Simulation summary

r²SCAN predicts that AgMnSe₄Zn₂ [I-42m, tetragonal] has a second-order elastic constant C11 of 66.9 GPa, a second-order elastic constant C12 of 52.9 GPa, a second-order elastic constant C13 of 52.2 GPa, a second-order elastic constant C33 of 80.5 GPa, a second-order elastic constant C44 of 21.9 GPa and a second-order elastic constant C66 of 22.1 GPa. r²SCAN predicts that NbRh₅Zr₂ [Pbam, orthorhombic] has a mean interband ε″ (800–2500 nm) of 42. r²SCAN gives thallium titanyl phosphate [Pnna, orthorhombic] an a-axis hole effective mass of 0.98 m0, a m_h* along c of 1.2 m0 and a hole effective mass along [010] of 3.3 m0. r2SCAN+rVV10 gives PtSnBi3 [C2/m] a lightness (L*) of 85, a redness (a*) of 0.00, a CIELAB b* of 1 and a chroma (C*_ab) of 1. r²SCAN gives AgBa₃Cu₁₇P₆ [C2/m, monoclinic] a formation energy per atom of -0.38 eV per atom. HSE06 gives InLaO₆W [P-31c, trigonal] a calculated direct band gap of 4.22 eV, a calculated electronic band gap E_g with SOC included of 4.11 eV and a calculated smallest direct gap including spin–orbit coupling (SOC) of 4.16 eV. r²SCAN gives Zr3Mn2In [P4/mmm] a Zr 4d PDOS at E_F (states/eV/Zr atom) of 1.03, a Mn 3d PDOS at E_F (states/eV/Mn atom) of 0.45, an In 5s PDOS at E_F (states/eV/In atom) of 0.027 and an In 5p PDOS at E_F (states/eV/In atom) of 0.28. r2SCAN+rVV10 gives selenium [Cc, monoclinic] a Se 4p orbital occupancy per atom of 4.1 and an occupied Se 4p band center relative to the valence band maximum of -2.99 eV.